[GGA-PBEsol] Y3PS2 in P-3m1, No. 164: lowest optical phonon at the zone centre (negative if imaginary) = 115.0 cm⁻¹
[r2SCAN meta-GGA] RhCo5Ni2 in Pmmn, No. 59, (100) face, 6.0 Å thick layer (remark: doubtful: it includes the strain energy of another functional's geometry): surface energy = 2.2 J/m²
[r2SCAN meta-GGA] Sr2Zn4GeSi3 in P-4m2, No. 115: density of states within about 0.4 eV of the Fermi level = 0.183 states/eV per atom
[GGA-PBEsol] ordered CdS0.5Se0.5 in Pm, No. 6, substitutional Cu on the Cd site (CuCd) (site 1 of 6), substitution level 1/12: substitution energy = 1.4 eV